First-principles data

[r2SCAN] Hf2IrCu (space group P21/m): intraband plasma frequency = 3.05 eV, vF,rms = 3.66 ×10⁵ m/s, λ × ρ0 = 21.1 ×10⁻¹⁶ Ω m², lowest Drude plasma frequency = 2.94 eV, maximum Drude plasma frequency = 3.12 eV, resistivity–mean free path product along the best axis = 20.4 ×10⁻¹⁶ Ω m²
[r2SCAN] Mg₃PdAu (space group Cmcm): average volume per atom = 17.4 Å^3/atom
[r2SCAN] Hg₂CdF₆ (space group P4₂/mnm): E_f = -1.85 eV/atom
[r2SCAN] Pt₆Ga₂B (space group Fm-3m): ħω_p (intraband, unscreened) = 3.46 eV, lowest plasmon energy = 14.83 eV, solar absorptivity of the opaque material = 44 %, visible light transmission (VLT) through a 10 nm film = 14 %, average interband contribution to Im(ε) in the 800–2500 nm range = 14
[r2SCAN] LaHfPd₆ (space group P4/mmm): bulk modulus B0 = 147 GPa
[r2SCAN] Li2AgIn8 (space group P4/mmm): average Bader volume of Li = 4.2 Å³, average Bader volume of Ag = 22.0 Å³, average Bader volume of In = 28.5 Å³
[HSE06] Na3Ca2NbSe6 (space group C2/m): theoretical min. direct gap = 1.45 eV, theoretical band gap including spin-orbit coupling = 1.15 eV, theoretical direct band gap with SOC = 1.29 eV
[r2SCAN] V₆Mo₅Mn (space group Immm): mean Bader effective charge QB of V = 0.64 e, mean Bader effective charge QB of Mo = -0.68 e, mean Bader effective charge QB of Mn = -0.45 e
[r2SCAN] Tb₅Rh₄Ge₁₀ (space group P4/mbm): Tb 5d partial density of states at the Fermi level per eV per Tb atom = 0.42, Rh 4d partial density of states at the Fermi level per eV per Rh atom = 0.38, Ge 4s partial density of states at the Fermi level per eV per Ge atom = 0.029, Ge 4p partial density of states at the Fermi level per eV per Ge atom = 0.24
[r2SCAN] Mn₂NiAl₃ (space group P4/mmm): bulk modulus B0 = 104 GPa
[r2SCAN] neodymium orthoarsenate (space group I4₁/a): main component Vzz of the EFG tensor at As = 3.54 ×10²¹ V/m², η of the EFG at As = 0.00, absolute value of the nuclear quadrupole coupling constant of arsenic = 26.6 MHz, highest-frequency As NQR line = 13.3 MHz, main component Vzz of the EFG tensor at O = 13.4 ×10²¹ V/m², η of the EFG at O = 0.22
[r2SCAN] Y₃Mg₂Pd₂ (space group Cmmm): magnetic moment per atom = 0.05 μB per atom
[r2SCAN] SrMgRh₂Ga₂ (space group P-3m1): interband imaginary permittivity ε″ at 3 eV = 7.6, interband imaginary permittivity ε″ at 5 eV = 4.1
[r2SCAN] Pa₂N₂Po (space group I4/mmm): first-neighbor distance r(Pa–N) = 2.30 Å, first-neighbor distance r(Pa–Po) = 3.49 Å
[r2SCAN shifted to the HSE06 gap] RbScAs2O7 (space group P21/c): long-wavelength index of refraction = 1.67, high-frequency dielectric constant ε∞ = 2.80, n at 589 nm = 1.69, Δn(λ → ∞) = 0.023, birefringence at 589 nm = 0.024, V-number = 49
[HSE06] Pr₂CoPtO₆ (space group P2₁/c) (remark: 4f moments left out): largest absolute integrated magnetization in any Co atomic sphere = 2.58 μ_B
[r2SCAN] lithium metatantalate (space group P-1): electron effective mass m* = 4.90 m_0
[r2SCAN] Sc3Ti (space group Pmm2): magnetic moment per atom = 0.00 μB per atom
[r2SCAN] gadolinium scandium oxide (space group Imma): shear modulus = 77.5 GPa, elastic modulus (E) = 201 GPa, Poisson's coefficient ν = 0.30, ρ = 6.55 g/cc, bulk modulus of elasticity = 163 GPa, universal anisotropy index A^U = 0.30; vs measured: GdScO3 (perovskite, Pnma): density 6.638 g/cm³ (from unit-cell volume)
[r2SCAN] Sr₄Al₅Ge₆ (space group Cmc2₁): number of electrons in occupied 3p states per Al atom = 2.0, occupied Al 3p band center relative to the Fermi level = -4.44 eV, number of electrons in occupied 4s states per Ge atom = 1.4, occupied Ge 4s band center relative to the Fermi level = -8.61 eV, number of electrons in occupied 4p states per Ge atom = 3.4, occupied Ge 4p band center relative to the Fermi level = -2.74 eV
[r2SCAN] ordered BaIn₀.₅Ga₁.₅ (space group Fmmm): resistivity–mean free path product along the worst axis = 75.6 ×10⁻¹⁶ Ω m²
[r2SCAN] PuPd₂Si₂ (space group I4/mmm): interband imaginary permittivity ε″ at 0.5 eV = 92, interband imaginary permittivity ε″ at 0.75 eV = 59, interband imaginary permittivity ε″ at 1 eV = 36, interband imaginary permittivity ε″ at 1.25 eV = 26, interband imaginary permittivity ε″ at 1.5 eV = 19, interband imaginary permittivity ε″ at 2 eV = 13
[r2SCAN] BaPd₂Si₂ (space group Cmcm): ε1 at 633 nm = -0.47, imaginary part of the dielectric function at 633 nm = 18
[r2SCAN] ordered Hf₀.₅Ti₂.₅C₂ (space group C2/m): DOS(EF) = 0.57 per eV per atom
[r2SCAN+rVV10] Pb₆PoS₅ (space group C2/m): main component Vzz of the EFG tensor at Po = -7.50 ×10²¹ V/m², η of the EFG at Po = 0.83
[r2SCAN] La₂CuZn₃ (space group Fmmm): main component Vzz of the EFG tensor at Cu = 7.48 ×10²¹ V/m², η of the EFG at Cu = 0.07, absolute value of the nuclear quadrupole coupling constant of copper = 39.8 MHz, highest-frequency Cu NQR line = 19.9 MHz
[r2SCAN] K₂PbHgF₆ (space group P4mm): mean Bader effective charge QB of K = 0.91 e, mean Bader effective charge QB of Pb = 1.58 e, mean Bader effective charge QB of Hg = 1.30 e, mean Bader effective charge QB of F = -0.78 e
[r2SCAN] Ni₃Pt₂ (space group P-1): E_f = -0.08 eV/atom
[r2SCAN+U] Li2Fe3SnO8 (space group Cc): me*[010] = 1.8 m_0, effective mass of conduction electrons along a direction inclined 4° to the reciprocal lattice vector a* = 3.9 m_0, conduction-band effective mass at 4° from the c axis = 33 m_0
[r2SCAN] Ga₂GeV₁₂S₂₄ (space group Imm2): electron effective mass m* = 2.80 m_0
[r2SCAN] Ca₂Au (space group C2/m): interband imaginary permittivity ε″ at 0.5 eV = 58, interband imaginary permittivity ε″ at 0.75 eV = 51, interband imaginary permittivity ε″ at 1 eV = 29, interband imaginary permittivity ε″ at 1.25 eV = 18, interband imaginary permittivity ε″ at 1.5 eV = 12, interband imaginary permittivity ε″ at 2 eV = 6.1
[r2SCAN+rVV10] Ba₈Bi₃PI₄ (space group R-3m): number of electrons in occupied 5p states per Ba atom = 6.0, mean energy of the filled barium 5p states measured from the valence band edge = -13.45 eV, number of electrons in occupied 6s states per Bi atom = 1.8, mean energy of the filled bismuth 6s states measured from the valence band edge = -9.05 eV, number of electrons in occupied 6p states per Bi atom = 5.0, mean energy of the filled bismuth 6p states measured from the valence band edge = -0.53 eV